Calculated properties

* (101̄1)-oriented vanadium(III) sulfide surface in R3̄c, 4.6 Å film: DFT (r2SCAN) largest local spin magnetic moment μ_spin 1.952 μ_B
* Co₉Ir₂Ru in P6̄m2, Fe replacing Co (Fe_Co) (site 5 of 5), 11.1% Fe: hybrid DFT (HSE06) largest local spin magnetic moment μ_spin 3.138 μ_B
* MnV₂Br₆ in C2/m: optB86b-vdW (remark: not the ground state) largest local spin magnetic moment μ_spin 4.403 μ_B
* HoNaRb₂F₆ in Fm3̄m: hybrid DFT (HSE06) largest local spin magnetic moment μ_spin 3.932 μ_B
* MoWSe₂Te₂ in P3m1, Bi replacing Te (Bi_Te) (site 2 of 4), 1 in 12: r2SCAN0 largest local spin magnetic moment μ_spin 0.192 μ_B
* NbTaCr₂F₁₂ in I4/mmm: DFT-LDA largest local spin magnetic moment μ_spin 3.125 μ_B
* (112̄0)-oriented AgNiF₂ surface in R3̄m, 4.4 Å film: AM05 largest local spin magnetic moment μ_spin 1.615 μ_B
* Cu₂Sr₂SSeF₂ in P4mm, neutral Cu-on-Se antisite defect (Cu_Se), 32-atom cell: DFT (PBEsol) largest local spin magnetic moment μ_spin 0.065 μ_B